otherwise clean Si(001)-2×1, reaction Al(CH3)2* → AlCH3* + CH3* (decomposition of an adsorbed fragment; the group's CH3 moves to a surface Si atom that is three or more bonds from its site, and its Al atom bonds to a surface Si atom that is two bonds from its site) at the two atoms of one dimer (Si-Al(CH3)2 and Si-CH3), 2.36 nm² cell / r2SCAN+rVV10 (remark: this method missed its lab check on barriers; a state with two lone dangling bonds may have a lower, spin-polarized form; the reference surface relaxed to a lower form) / activation energy: 0.20 eV / activation energy of the reverse reaction: 1.29 eV
α-cristobalite SiO₂(101) surface with 4.9 single silanol groups/nm², reaction O-SiCl3* + N2H4 → O-SiCl2(NHNH2)* + HCl (co-reactant's ligand exchange; following O-H* + SiCl4 → O-SiCl3* + HCl; the grafted Si is bonded to one O of the surface), cell area 1.63 nm² / r2SCAN+rVV10 (remark: this method missed its lab check on barriers; a lower path may exist) / forward barrier from the adsorbed state: 0.70 eV / E(TS) − E(separated reactants): -0.32 eV / Ea,rev (from adsorbed products): 0.13 eV / overall energy barrier including desorption (largest rise from any state to a subsequent one): 1.03 eV
Ge(100)-(2×1), with one H on each dimer atom, etch step (*Ge)2(*GeH)Ge(CH3) + HF(g) → (*Ge)2GeF(CH3) + *GeH2 (HF breaking the Ge-Ge dimer bond), 1.28 nm² cell / rev-vdW-DF2//r2SCAN+rVV10 (remark: r2SCAN+rVV10 missed its lab check on barriers) / forward barrier from the adsorbed state: 1.23 eV / ΔE‡ measured from the separated reactants: 1.04 eV / reverse barrier height: 1.34 eV
chlorine-covered rutile TiO₂(110) with 2.6 on-top and 2.6 bridge-site Cl atoms per nm², etch step *TiCl2 + HF(g) → *TiCl2-F + H (on 1 O), where F is shared with Ti (HF splitting its H-F bond), site with four Ti–O bonds (1.83, 1.84, 1.96, 2.01 Å) and two Ti–Cl bonds (2.47, 2.50 Å) on one Ti in the starting structure, 1.15 nm² per cell / rev-vdW-DF2//r2SCAN+rVV10 (remark: not checked against measurements; a higher saddle may lie on the way; includes the strain of a crowded layer; sensitive to the slab's thickness; the saddle covers only a later part of the step) / activation energy Ea, referenced to the adsorbed state: 1.18 eV / energy of the TS referenced to the separated reactants: 0.38 eV
GaAs(001)-c(4×4)α, otherwise clean, reaction PH3(g) + Cl* → PH2* + HCl(g) (exchange with a surface group; the molecule's H atom bonds to the surface group's Cl atom, and the rest of the molecule stays on the surface) at a surface Ga atom, one neighbouring As carries H, the dimer sits mid-block, 1.28 nm² cell / HSE06-D3(BJ)//r2SCAN+rVV10 (remark: not checked against measurements; the barrier may be largely the molecule's release from another site) / Ea (relative to the adsorbed state): 1.72 eV / apparent barrier referenced to separated reactants: 0.78 eV / activation energy of the reverse reaction starting from the adsorbed products: 0.12 eV
hydroxylated alpha-Al₂O₃ (0001) surface with 15.3 bridging OH groups per square nanometre, reaction O-Co(C5H5)* + H2O → O-Co(OH)* + CpH (co-reactant's ligand exchange; following O-H* + CoCp2 → O-Co(C5H5)* + CpH; the grafted Co is bonded to one O and two OH of the surface), 1.37 nm² supercell / RPBE//r2SCAN+rVV10 (remark: r2SCAN+rVV10 missed its lab check on barriers; a higher saddle may lie on the way; the reference surface isn't in its lowest form; the reference surface relaxed to a lower form; the surface rearranged as it relaxed) / Ea (relative to the adsorbed state): 1.21 eV / apparent barrier referenced to separated reactants: 0.97 eV / activation energy of the reverse reaction starting from the adsorbed products: 0.36 eV / overall energy barrier including desorption (largest rise from any state to a later one): 1.21 eV
β-Si₃N₄(0001) surface with 6.0 NH₂ groups and 6.0 NH groups per nm², etch step (*N)SiF3 + H(g) → *N• + SiHF3(g) (H• breaking the last Si-N back bond, from the Si side; once the site has reacted with 2 HF), cell area 1.50 nm² / HSE06-D3(BJ)//r2SCAN+rVV10 with a CCSD(T) cluster correction (remark: this method missed its lab check on barriers; a lower path may exist; any barrier to the etchant's arrival is left out; semilocal DFT tends to lower or remove radicals' barriers; the saddle covers only a later part of the step) / forward barrier from the adsorbed state: 1.02 eV / ΔE‡ measured from the separated reactants: 1.02 eV / overall energy barrier (largest increase from any state to a subsequent one, including desorption): 1.02 eV
fluorinated monoclinic HfO2(-111), with 18.3 F per nm², ligand transfer F* + In(CH3)3 → CH3* + InF(CH3)2, which hands CH3 to a top Hf atom (originally bonded to 5 F and 3 O), 1.31 nm² cell / ωB97M-V//r2SCAN+rVV10 (remark: r2SCAN+rVV10 missed its lab check on barriers; a barrierless path may exist; a lower path may exist; the starting site has a lower form; the surface is metastable, as it has a lower form) / activation energy Ea, referenced to the adsorbed state: 0.54 eV / energy of the TS referenced to the separated reactants: -0.12 eV / Ea,rev (from the adsorbed products): 0.75 eV
glassy SiO_x at x = 1.5 (Si₄₄O₆₆ structural model), reaction Si-O + NH3 → Si-NH2 + H-O of one molecule with one Si-O bond, mean value for 3 representative bonds / r2SCAN+rVV10 (remark: barely checked against measurements; the glass is a bond-switching model; probably about 0.2 eV too low, to judge by coupled cluster on molecules; at some sites it includes the molecule's move from another atom, where it may react more easily) / activation energy Ea from the lowest-energy pre-reaction state at the bond: 2.36 eV
otherwise clean Si₀.₅Ge₀.₅(001)-(2×1) coherently strained to Si (−2.0% strain), reaction AsH* → As* + H* (decomposition of an adsorbed fragment; the group's H moves to a surface Si atom that is two bonds from its site) bridging the two atoms of one dimer (Si and Si), 2.36 nm² supercell / r2SCAN+rVV10 (remark: this method missed its lab check on barriers; one random arrangement of the alloy) / activation energy: 0.58 eV / activation energy of the reverse reaction: 0.71 eV
bare Ta(110), reaction WF5* → WF4* + F* (further dissociation; following WF6 → WF5* + F*; the grafted W is bonded to four Ta of the surface), 1.23 nm² cell / r2SCAN+rVV10 (remark: not checked against measurements; its electronic state is in doubt; the starting surface has a lower form) / activation energy: 0.02 eV
adsorbate-free Ge(001)-(2×1), reaction Si2H6(g) → Si2H5* + H* (dissociative adsorption; Si2H5 goes to the P atom and H to the Ge atom) at the two atoms of one dimer (bare Ge and bare P), 2.56 nm² supercell / rev-vdW-DF2//r2SCAN+rVV10 (remark: r2SCAN+rVV10 missed its lab check on barriers) / Ea (relative to the adsorbed state): 0.43 eV / apparent barrier referenced to separated reactants: 0.00 eV / activation energy of the reverse reaction: 1.28 eV / overall reaction barrier, maximum energy rise from any state to a subsequent state: 0.43 eV
H-covered InN(000-1), reaction SiH2(g) + H* → SiH3* (insertion in a surface bond) at a surface N atom, H on three top atoms in four, 1.30 nm² cell / RPBE//r2SCAN+rVV10 (remark: not checked against measurements; a higher saddle may lie on the way; a lower path may exist) / Ea (relative to the adsorbed state): 3.55 eV / activation energy of the reverse reaction: 2.99 eV
H-terminated AlN(0001), reaction GaCl(g) + H* → GaHCl* (insertion in a surface bond) at a surface Al atom, three-quarters of the surface atoms H-terminated, A = 1.00 nm² per cell / r2SCAN+rVV10 (remark: not checked against measurements; a lower path may exist; other bonds change too) / energy barrier measured from the start of the path: 2.48 eV / apparent barrier referenced to separated reactants: -0.14 eV / activation energy of the reverse reaction: 2.34 eV
amorphous Si2N2O with 1.7 NH2, 3.4 OH and 3.4 NH per nm², etch step (*NH)(*O)Si(OH)2 + H2O(g) → (*NH)Si(OH)3 + *OH (H2O breaking the Si-O back bond, with a neighbouring group of the surface as the proton's relay; once the site has reacted with 1 H2O), at the Si that starts bonded to O at 1.62, O at 1.63, O at 1.66 and N at 1.71 Å, whose 1.66 Å bond breaks, 1.18 nm² cell / HSE06-D3(BJ)//r2SCAN+rVV10 (remark: r2SCAN+rVV10 missed its lab check on barriers; its edge-sharing tetrahedra may be unusually reactive; one patch of a glass that a learned potential made; one site of one small amorphous model; the surface is metastable, as it has a lower form) / forward barrier from the adsorbed state: 2.09 eV / ΔE‡ measured from the separated reactants: 1.36 eV / reverse barrier height: 0.91 eV
fluorinated wurtzite ZnO(101̄0) with 11.9 F/nm², ligand transfer F* + BFCl2 → Cl* + BF2Cl, which hands Cl to a top Zn atom (originally bonded to 4 F and 1 O), 1.34 nm² supercell / HSE06-D3(BJ)//r2SCAN+rVV10 (remark: r2SCAN+rVV10 missed its lab check on barriers; a barrierless path may exist; the surface is metastable, as it has a lower form) / activation energy Ea, referenced to the adsorbed state: 0.06 eV / energy of the TS referenced to the separated reactants: -1.03 eV / Ea,rev (from the adsorbed products): 1.11 eV / overall barrier including desorption (largest rise from any state to a later one): 0.91 eV